Relaxed structures from a DFT study of atomic H adsorbed on Si-terminated NbSi2(10-12) precovered with 16.9 Nb per nm²

They can include metastable forms and reference structures, such as a clean host or a free molecule. Learned potentials proposed many of the starting structures, and made any amorphous part.

A slab (HNb53Si60), relaxed in rev-vdW-DF2 with the first 45 atoms held:
114
Lattice="14.3393 0 0 -4.658 10.7008 0 0 0 25" pbc="T T F"
Si 10.837 1.617 6
Si 6.56 2.243 6.037
Si -0.275 5.184 6
Si 9.787 5.81 6.037
Si 2.952 8.751 6
Si -1.325 9.377 6.037
Si 13.782 0.504 6.487
Si 2.67 4.071 6.487
Si 5.897 7.638 6.487
Nb 8.364 0.541 6.881
Si 4.105 1.081 6.863
Nb 11.592 4.108 6.881
Si 7.332 4.648 6.863
Nb 0.479 7.674 6.881
Si 10.559 8.215 6.863
Nb 0.284 2.986 7.313
Nb 3.511 6.553 7.313
Nb 6.738 10.12 7.313
Nb 1.702 0.082 7.744
Nb 4.929 3.648 7.744
Nb 8.156 7.215 7.744
Si 9.119 3.031 7.763
Si -1.993 6.598 7.763
Si 1.234 10.165 7.763
Si 12.238 1.901 8.138
Si 1.126 5.468 8.138
Si 4.353 9.035 8.138
Si 6.803 2.023 8.588
Si 2.526 2.649 8.626
Si 10.03 5.59 8.588
Si 5.753 6.216 8.626
Si -1.082 9.157 8.588
Si 8.981 9.783 8.626
Si 9.748 0.911 9.076
Si -1.364 4.478 9.076
Si 1.863 8.045 9.076
Nb 4.331 0.947 9.47
Si 0.071 1.487 9.451
Nb 7.558 4.514 9.47
Si 3.298 5.054 9.451
Nb 10.785 8.081 9.47
Si 6.525 8.621 9.451
Nb 10.589 3.393 9.901
Nb -0.523 6.96 9.901
Nb 2.704 10.526 9.901
Si -2.82 10.554 10.347
Nb 12.009 0.473 10.361
Si 5.078 3.431 10.355
Nb 0.897 4.037 10.365
Si 8.299 6.998 10.357
Nb 4.125 7.606 10.364
Si 8.198 2.307 10.689
Si 11.418 5.879 10.696
Si 0.312 9.436 10.684
Si 2.776 2.422 11.211
Si 12.853 3.01 11.191
Si 6.008 5.98 11.222
Si 1.744 6.57 11.178
Si 9.222 9.53 11.208
Si 4.97 10.139 11.2
Si 5.718 1.267 11.631
Si 8.957 4.824 11.622
Si -2.181 8.38 11.649
Si 10.318 1.944 12.036
Si -0.785 5.506 12.031
Si 2.439 9.074 12.026
Nb 0.298 1.339 12.125
Nb 3.535 4.91 12.126
Nb 6.764 8.472 12.146
Nb 3.359 0.174 12.423
Nb 6.609 3.733 12.441
Nb 9.788 7.283 12.489
Nb 7.992 0.857 12.797
Nb 11.238 4.415 12.796
Nb 0.109 7.979 12.779
Si 12.125 0.325 12.957
Si 1.024 3.876 12.986
Si 4.245 7.443 12.968
Si 3.774 2.704 13.539
Si 7.103 6.295 13.547
Si -4.107 9.803 13.467
Si 12.889 2.83 13.79
Si 1.787 6.408 13.753
Si 4.988 9.985 13.802
Nb 5.685 1.207 14.297
Nb 8.959 4.726 14.279
Nb -2.192 8.319 14.315
Nb 10.415 1.85 14.575
Nb -0.677 5.431 14.568
Nb 2.525 9.027 14.561
Si -0.146 9.75 14.647
Si 7.717 2.63 14.711
Si 10.973 6.172 14.718
Nb 2.258 0.692 14.824
Nb 5.479 4.356 14.861
Nb 8.865 7.892 15.027
Nb 13.573 0.724 15.066
Nb 2.438 4.347 15.12
Nb 5.692 7.866 15.06
Nb 0.44 2.897 15.533
Nb 3.648 6.52 15.514
Nb 6.909 10.034 15.456
Nb 11.595 3.969 15.939
Nb 0.537 7.599 15.929
Nb 8.286 0.443 15.982
Nb 3.923 2.085 16.305
Nb 7.269 5.613 16.289
H 2.186 3.249 16.775
Nb 9.139 3.17 16.807
Nb -1.864 6.699 16.751
Nb -1.605 9.419 16.779
Nb 1.109 10.341 16.791
Nb 6.38 2.498 16.93
Nb 9.67 5.955 16.964

A slab (HNb53Si60), relaxed in rev-vdW-DF2 with the first 45 atoms held:
114
Lattice="14.3393 0 0 -4.658 10.7008 0 0 0 25" pbc="T T F"
Si 10.837 1.617 6
Si 6.56 2.243 6.037
Si -0.275 5.184 6
Si 9.787 5.81 6.037
Si 2.952 8.751 6
Si -1.325 9.377 6.037
Si 13.782 0.504 6.487
Si 2.67 4.071 6.487
Si 5.897 7.638 6.487
Nb 8.364 0.541 6.881
Si 4.105 1.081 6.863
Nb 11.592 4.108 6.881
Si 7.332 4.648 6.863
Nb 0.479 7.674 6.881
Si 10.559 8.215 6.863
Nb 0.284 2.986 7.313
Nb 3.511 6.553 7.313
Nb 6.738 10.12 7.313
Nb 1.702 0.082 7.744
Nb 4.929 3.648 7.744
Nb 8.156 7.215 7.744
Si 9.119 3.031 7.763
Si -1.993 6.598 7.763
Si 1.234 10.165 7.763
Si 12.238 1.901 8.138
Si 1.126 5.468 8.138
Si 4.353 9.035 8.138
Si 6.803 2.023 8.588
Si 2.526 2.649 8.626
Si 10.03 5.59 8.588
Si 5.753 6.216 8.626
Si -1.082 9.157 8.588
Si 8.981 9.783 8.626
Si 9.748 0.911 9.076
Si -1.364 4.478 9.076
Si 1.863 8.045 9.076
Nb 4.331 0.947 9.47
Si 0.071 1.487 9.451
Nb 7.558 4.514 9.47
Si 3.298 5.054 9.451
Nb 10.785 8.081 9.47
Si 6.525 8.621 9.451
Nb 10.589 3.393 9.901
Nb -0.523 6.96 9.901
Nb 2.704 10.526 9.901
Si -2.818 10.551 10.346
Nb 12.01 0.47 10.361
Si 5.079 3.433 10.353
Nb 0.896 4.037 10.356
Si 8.302 6.999 10.36
Nb 4.124 7.604 10.362
Si 8.199 2.31 10.689
Si 11.413 5.881 10.698
Si 0.306 9.436 10.688
Si 2.78 2.421 11.21
Si 12.852 3.008 11.184
Si 6.01 5.983 11.226
Si 1.744 6.569 11.177
Si 9.221 9.526 11.208
Si 4.971 10.137 11.199
Si 5.712 1.268 11.634
Si 8.957 4.827 11.625
Si -2.188 8.38 11.665
Si 10.322 1.938 12.038
Si -0.789 5.502 12.02
Si 2.432 9.066 12.023
Nb 0.304 1.347 12.12
Nb 3.536 4.907 12.12
Nb 6.765 8.474 12.148
Nb 3.351 0.176 12.432
Nb 6.607 3.733 12.441
Nb 9.785 7.287 12.499
Nb 7.988 0.85 12.784
Nb 11.241 4.412 12.795
Nb 0.103 7.967 12.78
Si 12.14 0.314 12.962
Si 1.019 3.881 12.961
Si 4.239 7.445 12.969
Si -4.037 9.829 13.432
Si 3.803 2.719 13.535
Si 7.117 6.311 13.561
Si 1.803 6.414 13.75
Si 12.906 2.83 13.782
Si 4.971 9.98 13.792
Nb 5.703 1.218 14.31
Nb 8.964 4.733 14.283
Nb -2.18 8.337 14.357
Nb 10.445 1.832 14.578
Nb -0.666 5.439 14.553
Nb 2.525 9.018 14.557
Si -0.125 9.753 14.63
Si 7.747 2.624 14.691
Si 10.974 6.184 14.709
Nb 2.322 0.754 14.867
Nb 5.507 4.381 14.869
Nb 13.637 0.702 15.047
Nb 2.415 4.332 15.085
Nb 5.662 7.867 15.067
Nb 8.858 7.922 15.063
Nb 0.426 2.902 15.526
Nb 3.637 6.493 15.546
Nb 6.9 10.03 15.456
Nb 11.608 3.968 15.932
Nb 0.543 7.592 15.928
Nb 8.312 0.434 15.966
H 8.739 9.691 16.192
Nb 4.011 2.135 16.31
Nb 7.264 5.636 16.309
Nb -1.861 6.652 16.748
Nb 9.153 3.168 16.804
Nb -1.541 9.429 16.791
Nb 1.118 10.32 16.786
Nb 6.442 2.517 16.931
Nb 9.674 5.936 16.961

A slab (HNb53Si60), relaxed in rev-vdW-DF2 with the first 45 atoms held:
114
Lattice="14.3393 0 0 -4.658 10.7008 0 0 0 25" pbc="T T F"
Si 10.837 1.617 6
Si 6.56 2.243 6.037
Si -0.275 5.184 6
Si 9.787 5.81 6.037
Si 2.952 8.751 6
Si -1.325 9.377 6.037
Si 13.782 0.504 6.487
Si 2.67 4.071 6.487
Si 5.897 7.638 6.487
Nb 8.364 0.541 6.881
Si 4.105 1.081 6.863
Nb 11.592 4.108 6.881
Si 7.332 4.648 6.863
Nb 0.479 7.674 6.881
Si 10.559 8.215 6.863
Nb 0.284 2.986 7.313
Nb 3.511 6.553 7.313
Nb 6.738 10.12 7.313
Nb 1.702 0.082 7.744
Nb 4.929 3.648 7.744
Nb 8.156 7.215 7.744
Si 9.119 3.031 7.763
Si -1.993 6.598 7.763
Si 1.234 10.165 7.763
Si 12.238 1.901 8.138
Si 1.126 5.468 8.138
Si 4.353 9.035 8.138
Si 6.803 2.023 8.588
Si 2.526 2.649 8.626
Si 10.03 5.59 8.588
Si 5.753 6.216 8.626
Si -1.082 9.157 8.588
Si 8.981 9.783 8.626
Si 9.748 0.911 9.076
Si -1.364 4.478 9.076
Si 1.863 8.045 9.076
Nb 4.331 0.947 9.47
Si 0.071 1.487 9.451
Nb 7.558 4.514 9.47
Si 3.298 5.054 9.451
Nb 10.785 8.081 9.47
Si 6.525 8.621 9.451
Nb 10.589 3.393 9.901
Nb -0.523 6.96 9.901
Nb 2.704 10.526 9.901
Si -2.816 10.555 10.347
Nb 12.01 0.47 10.36
Si 5.079 3.432 10.356
Nb 0.897 4.039 10.358
Si 8.3 6.999 10.355
Nb 4.124 7.605 10.364
Si 8.197 2.307 10.693
Si 11.416 5.877 10.694
Si 0.307 9.44 10.689
Si 2.778 2.422 11.213
Si 12.853 3.004 11.182
Si 6.009 5.984 11.222
Si 1.745 6.567 11.176
Si 9.226 9.532 11.211
Si 4.97 10.138 11.203
Si 5.708 1.269 11.646
Si 8.958 4.828 11.623
Si -2.184 8.386 11.656
Si 10.319 1.938 12.038
Si -0.789 5.503 12.017
Si 2.436 9.069 12.028
Nb 0.303 1.343 12.124
Nb 3.537 4.909 12.122
Nb 6.771 8.471 12.146
Nb 3.348 0.177 12.442
Nb 6.611 3.738 12.436
Nb 9.792 7.288 12.479
Nb 7.989 0.847 12.794
Nb 11.241 4.409 12.794
Nb 0.105 7.968 12.773
Si 12.132 0.312 12.958
Si 1.019 3.876 12.964
Si 4.241 7.445 12.974
Si 7.092 6.291 13.549
Si -4.048 9.833 13.463
Si 3.751 2.719 13.564
Si 12.909 2.825 13.773
Si 1.813 6.439 13.75
Si 4.991 9.995 13.814
Nb 5.676 1.244 14.325
Nb 8.97 4.748 14.281
Nb -2.183 8.319 14.339
Nb -0.661 5.443 14.546
Nb 10.445 1.843 14.579
Nb 2.537 9.03 14.57
Si -0.12 9.742 14.619
Si 7.747 2.64 14.675
Si 10.996 6.164 14.708
Nb 2.339 0.715 14.91
Nb 5.474 4.384 14.86
Nb 8.874 7.89 14.999
Nb 13.592 0.717 15.054
Nb 2.39 4.37 15.1
Nb 5.672 7.865 15.065
Nb 0.429 2.912 15.519
Nb 6.916 10.022 15.459
Nb 3.633 6.522 15.564
Nb 11.63 3.955 15.935
Nb 0.546 7.597 15.931
Nb 8.274 0.477 15.983
Nb 3.992 2.218 16.324
Nb 7.276 5.661 16.295
Nb 9.189 3.212 16.79
Nb -1.837 6.62 16.754
Nb -1.602 9.37 16.761
Nb 1.047 10.444 16.762
Nb 6.5 2.656 16.943
Nb 9.703 5.99 16.957
H 5.169 1.449 17.878

A slab (HNb53Si60), relaxed in rev-vdW-DF2 with the first 45 atoms held:
114
Lattice="14.3393 0 0 -4.658 10.7008 0 0 0 25" pbc="T T F"
Si 10.837 1.617 6
Si 6.56 2.243 6.037
Si -0.275 5.184 6
Si 9.787 5.81 6.037
Si 2.952 8.751 6
Si -1.325 9.377 6.037
Si 13.782 0.504 6.487
Si 2.67 4.071 6.487
Si 5.897 7.638 6.487
Nb 8.364 0.541 6.881
Si 4.105 1.081 6.863
Nb 11.592 4.108 6.881
Si 7.332 4.648 6.863
Nb 0.479 7.674 6.881
Si 10.559 8.215 6.863
Nb 0.284 2.986 7.313
Nb 3.511 6.553 7.313
Nb 6.738 10.12 7.313
Nb 1.702 0.082 7.744
Nb 4.929 3.648 7.744
Nb 8.156 7.215 7.744
Si 9.119 3.031 7.763
Si -1.993 6.598 7.763
Si 1.234 10.165 7.763
Si 12.238 1.901 8.138
Si 1.126 5.468 8.138
Si 4.353 9.035 8.138
Si 6.803 2.023 8.588
Si 2.526 2.649 8.626
Si 10.03 5.59 8.588
Si 5.753 6.216 8.626
Si -1.082 9.157 8.588
Si 8.981 9.783 8.626
Si 9.748 0.911 9.076
Si -1.364 4.478 9.076
Si 1.863 8.045 9.076
Nb 4.331 0.947 9.47
Si 0.071 1.487 9.451
Nb 7.558 4.514 9.47
Si 3.298 5.054 9.451
Nb 10.785 8.081 9.47
Si 6.525 8.621 9.451
Nb 10.589 3.393 9.901
Nb -0.523 6.96 9.901
Nb 2.704 10.526 9.901
Si -2.821 10.553 10.348
Nb 12.009 0.471 10.359
Si 5.079 3.435 10.355
Nb 0.896 4.037 10.362
Si 8.302 6.999 10.361
Nb 4.125 7.603 10.365
Si 8.199 2.309 10.69
Si 11.416 5.88 10.698
Si 0.31 9.437 10.686
Si 2.778 2.421 11.206
Si 12.849 3.012 11.185
Si 6.008 5.979 11.228
Si 1.742 6.57 11.185
Si 9.222 9.528 11.21
Si 4.972 10.135 11.199
Si 5.718 1.267 11.626
Si 8.958 4.823 11.625
Si -2.181 8.382 11.652
Si 10.323 1.943 12.035
Si -0.786 5.51 12.03
Si 2.441 9.069 12.027
Nb 0.295 1.339 12.116
Nb 3.535 4.905 12.127
Nb 6.764 8.47 12.151
Nb 3.356 0.179 12.42
Nb 6.607 3.73 12.449
Nb 9.793 7.285 12.496
Nb 7.995 0.851 12.789
Nb 11.24 4.42 12.8
Nb 0.109 7.985 12.787
Si 12.128 0.321 12.952
Si 0.999 3.878 12.972
Si 4.242 7.437 12.972
Si 3.795 2.706 13.53
Si -4.116 9.816 13.472
Si 7.103 6.293 13.558
Si 12.919 2.839 13.77
Si 1.787 6.407 13.761
Si 4.981 9.977 13.802
Nb 5.701 1.195 14.291
Nb 8.963 4.725 14.282
Nb -2.203 8.336 14.318
Nb 10.432 1.854 14.573
Nb -0.67 5.463 14.567
Nb 2.516 9.016 14.561
Si 7.732 2.616 14.707
Si 10.968 6.175 14.734
Si -0.16 9.764 14.659
Nb 2.245 0.747 14.822
Nb 5.505 4.343 14.888
Nb 8.852 7.915 15.03
Nb 13.562 0.74 15.063
Nb 2.409 4.304 15.085
Nb 5.678 7.86 15.07
Nb 6.908 10.028 15.44
Nb 3.649 6.476 15.512
Nb 0.406 2.919 15.578
Nb 11.655 3.952 15.944
Nb 0.53 7.612 15.942
Nb 8.297 0.432 15.98
Nb 3.989 2.05 16.287
Nb 7.294 5.651 16.3
Nb -1.895 6.776 16.747
Nb 9.18 3.149 16.808
Nb -1.617 9.469 16.783
Nb 1.132 10.315 16.802
Nb 6.401 2.472 16.938
Nb 9.664 5.875 16.989
H 10.717 4.176 17.72

A slab (HNb53Si60), relaxed in rev-vdW-DF2 with the first 45 atoms held:
114
Lattice="14.3393 0 0 -4.658 10.7008 0 0 0 25" pbc="T T F"
Si 10.837 1.617 6
Si 6.56 2.243 6.037
Si -0.275 5.184 6
Si 9.787 5.81 6.037
Si 2.952 8.751 6
Si -1.325 9.377 6.037
Si 13.782 0.504 6.487
Si 2.67 4.071 6.487
Si 5.897 7.638 6.487
Nb 8.364 0.541 6.881
Si 4.105 1.081 6.863
Nb 11.592 4.108 6.881
Si 7.332 4.648 6.863
Nb 0.479 7.674 6.881
Si 10.559 8.215 6.863
Nb 0.284 2.986 7.313
Nb 3.511 6.553 7.313
Nb 6.738 10.12 7.313
Nb 1.702 0.082 7.744
Nb 4.929 3.648 7.744
Nb 8.156 7.215 7.744
Si 9.119 3.031 7.763
Si -1.993 6.598 7.763
Si 1.234 10.165 7.763
Si 12.238 1.901 8.138
Si 1.126 5.468 8.138
Si 4.353 9.035 8.138
Si 6.803 2.023 8.588
Si 2.526 2.649 8.626
Si 10.03 5.59 8.588
Si 5.753 6.216 8.626
Si -1.082 9.157 8.588
Si 8.981 9.783 8.626
Si 9.748 0.911 9.076
Si -1.364 4.478 9.076
Si 1.863 8.045 9.076
Nb 4.331 0.947 9.47
Si 0.071 1.487 9.451
Nb 7.558 4.514 9.47
Si 3.298 5.054 9.451
Nb 10.785 8.081 9.47
Si 6.525 8.621 9.451
Nb 10.589 3.393 9.901
Nb -0.523 6.96 9.901
Nb 2.704 10.526 9.901
Si 5.081 3.431 10.349
Nb 12.01 0.47 10.359
Nb 0.896 4.038 10.356
Si 8.301 7 10.361
Nb 4.125 7.602 10.366
Si -2.816 10.553 10.352
Si 8.194 2.311 10.695
Si 11.417 5.879 10.697
Si 0.309 9.438 10.694
Si 2.776 2.419 11.21
Si 12.853 3.009 11.185
Si 6.012 5.99 11.225
Si 1.743 6.575 11.176
Si 9.225 9.53 11.212
Si 4.969 10.131 11.198
Si 5.712 1.266 11.636
Si 8.95 4.827 11.627
Si -2.179 8.383 11.665
Si 10.319 1.937 12.034
Si -0.79 5.503 12.024
Si 2.448 9.055 12.015
Nb 0.302 1.343 12.122
Nb 3.541 4.904 12.094
Nb 6.769 8.476 12.153
Nb 3.354 0.179 12.438
Nb 6.592 3.741 12.448
Nb 9.798 7.288 12.487
Nb 7.987 0.848 12.792
Nb 11.236 4.411 12.795
Nb 0.111 7.97 12.788
Si 12.14 0.311 12.952
Si 1.011 3.887 12.961
Si 4.234 7.404 13.004
Si 3.785 2.731 13.533
Si -4.081 9.83 13.473
Si 7.043 6.3 13.586
Si 12.916 2.845 13.78
Si 1.835 6.438 13.764
Si 4.981 9.962 13.775
Nb 5.679 1.226 14.31
Nb 8.95 4.751 14.282
Nb -2.188 8.347 14.352
Nb 2.535 9.048 14.542
Nb 10.438 1.849 14.572
Nb -0.65 5.464 14.558
Si 7.725 2.639 14.692
Si 10.991 6.18 14.703
Si -0.113 9.732 14.656
Nb 2.296 0.731 14.871
Nb 5.473 4.382 14.9
Nb 8.846 7.878 14.995
Nb 13.589 0.744 15.063
Nb 2.406 4.343 15.081
Nb 5.602 7.855 15.123
Nb 6.912 10.01 15.383
Nb 0.427 2.923 15.551
Nb 3.493 6.548 15.748
Nb 11.606 3.976 15.934
Nb 8.327 0.453 15.961
Nb 0.637 7.583 16.018
Nb 4.002 2.13 16.302
Nb 7.261 5.649 16.316
Nb -1.843 6.692 16.749
Nb 9.152 3.211 16.79
Nb -1.532 9.424 16.808
Nb 1.154 10.388 16.785
Nb 6.444 2.541 16.953
Nb 9.691 5.993 16.951
H 2.167 7.01 17.134
